Calculated properties

1. CH$_{2}$CHCH(ads) → CHCHCH(ads) + H(ads) on Si-terminated tetragonal WSi$_{2}$(112): RPBE//rev-vdW-DF2 activation energy (E$_{a}$) relative to the adsorbed reactant state 1.53 eV
2. elementary step NbCl$_{2}$* + * → NbCl* + Cl* on NbSi$_{2}$(10$\bar{1}$2) with Si termination: RPBE//rev-vdW-DF2 (remark: the surface itself rearranges; the saddle has no imaginary mode on a rigid slab; the top lies below the separated reactants or products) activation energy (E$_{a}$) relative to the adsorbed reactant state -0.32 eV
3. CH$_{2}$CH* → CH$_{2}$C* + H* on the N-terminated ε-TaN(10$\bar{1}$1) surface: r2SCAN+rVV10//rev-vdW-DF2 (remark: the same calculation in rev-vdW-DF2 missed its lab check) activation energy (E$_{a}$) relative to the adsorbed reactant state 1.13 eV
4. CNH* → NH* + C* step on silicon-terminated C54-TiSi$_{2}$(111): rev-vdW-DF2 (remark: this method missed its lab check; the surface itself rearranges) activation energy (E$_{a}$) relative to the adsorbed reactant state 0.62 eV